We ran r2SCAN+rVV10 on Cl₂LiO₄Sb₃ (104) (#38) and found that its surface energy is 0.52 J/m2.
When I₂PdSe (001) (#2) is calculated with r2SCAN+rVV10, the surface energy is 0.18 J/m2.
When Ga₂PSb (102) (#122) is calculated with r2SCAN+rVV10, the surface energy is 0.82 J/m2.
We ran r2SCAN on Fe₃Ga₂Mn₃ (113) (#115) and found that its surface energy is 1.84 J/m2.
When HgMg₂SeTe₂ (100) (#36) is calculated with r2SCAN+rVV10, the surface energy is 0.39 J/m2.
We ran r2SCAN on Cr₃F₁₉Sr₅ (001) (#1) (remark: perhaps lowered by a distortion) and found that its surface energy is 0.64 J/m2.
When LaNi₄Si (010) (#65) (spin polarization neglected) is calculated with r2SCAN, the surface energy is 1.71 J/m2.
When half-Heusler MgNiSb (331) (#216) (spin polarization neglected) is calculated with r2SCAN, the surface energy is 1.13 J/m2.
We ran r2SCAN on Ni₆Pt₅ (2̄11) (#1) and found that its surface energy is 1.80 J/m2.
We ran r2SCAN+rVV10 on a (111̄) slab of alacranite (As₈S₉) and found that its surface energy is 0.15 J/m2.
When Hf₄N₃ (101̄4) (#160) is calculated with r2SCAN, the surface energy is 2.05 J/m2.
We ran r2SCAN on the (11-1) surface of Sr2MgTeO6 (C2/m) and found that its surface energy is 1.41 J/m2.